DFT results

MgIn$_2$P$_2$ (#194) was studied in MS0 (remark: doubtful: it includes the strain energy of another functional's geometry), where its formation energy from the elements equals -0.29 eV atom⁻¹.